DFT results

RbMgBiCl6 in P312, neutral Cl interstitial, 27-atom cell by LDA => net spin moment of the cell 1 μB, largest spin moment on one atom 0.204 μB
NbPt12Zn3 in P4/mmm, Au atom occupying a Pt lattice site (site 1 of 5), 1 in 24 by PET-MAD-S 1.6 (machine-learned potential) => substitution energy 1.16 eV
WMo2CrN4 in P-6m2 by PBEsol+DMFT => largest lasting moment of a d shell in the paramagnet 0.587 μB, largest instantaneous moment of a d shell 1.987 μB
Ca5MgS6 in C2/m by MACE-MPA-0 (machine-learned potential) => lowest optical phonon at the zone centre (negative if imaginary) 135.0 cm⁻¹
ScSb3S6 in P21/m, La substituting for Sc, 1 in 4 by DD-PBE0 => computed widest gap near the Fermi level 1.331 eV, computed gap between filled and empty levels 1.331 eV
TaVO5 in P4/n, (100) slab, 13.6 Å film by MS1 => electron affinity 5.49 eV
SmSeO3Cl in Pnma, Y substituting for Sm, 1 in 4 by GGA-PBEsol => computed widest gap near the Fermi level 2.335 eV, computed gap between filled and empty levels 0.103 eV
Ca3Bi2Sb in P-31m, neutral Ca-on-Sb antisite, 36-atom cell, from the pure elements by HSE (remark: doubtful: it includes the strain energy of another functional's geometry) => formation energy 0.53 eV